## ScGe3(131) surface in Cmcm, no. 63, terminated by 2 Ge, with Ge beneath
r2SCAN results
change in distance of the outermost Ge atoms from the slab midplane on relaxation: -0.03 Å

## ZnN4H8Te in P21, (001) surface, ending in H over H (out of HTe), NH (out of N2H3), N, half a plane of H, NH2 (out of N2H3), H, Te (out of HTe) and Zn
r²SCAN+rVV10 results
change in distance of the outermost H atoms from the slab midplane on relaxation: -0.27 Å